DFT results

r²SCAN predicts that MgScAlHfO6 (R3) has a calculated band gap of 5.15 eV.

HSE06 predicts that Cs4CdZnGe2 (C2/m) (-1.5% biaxial strain in the (001) plane) has a calculated band gap of 0.86 eV.

HSE06@PBE gives BaSe2Mo2O11 (Cmc2_1) (+2.25% equibiaxial strain in (010)) a calculated band gap of 4.19 eV.

HSE06+D3 gives tin selenide (SnSe2) (R-3m) (+2% axial strain in the [11-20] direction) a calculated band gap of 1.05 eV. When unstrained SnSe2 (P-3m1) is measured, the band gap is 1.02 eV.

HSE12s gives intermetallic TaNbCo5Ni (P4/mmm) a calculated band gap of 0.00 eV.

PBEsol predicts that HfTiO4 (P-421m) (+1.6% biaxial strain in the (001) plane) has a calculated band gap of 2.33 eV. Measurements on HfTiO4 (orthorhombic, Pbcn) find an optical gap of 3.42 eV (film, annealed, indirect allowed transition, XPS Hf:Ti 0.38:0.62, optical absorption).

HSE06 predicts that barium strontium iron oxide (Ba2SrFe3O9) (P-3m1) has a calculated band gap of 0.00 eV.

SCAN predicts that magnesium lithium germanide (Mg4Li3Ge) (R-3m) has a calculated band gap of 0.00 eV.

HSE06 predicts that RbIF (I4/mmm) has a calculated band gap of 2.60 eV.

LDA predicts that nickel platinum selenide (NiPtSe2) (Pnnm) has a calculated band gap of 0.00 eV.

PBEsol gives GaSc2N3 (Cmcm) (+3% biaxial strain in the (100) plane, other dimensions held) a calculated band gap of 1.08 eV.

PBEsol predicts that Hf5C4S (R-3m) has a calculated band gap of 0.00 eV.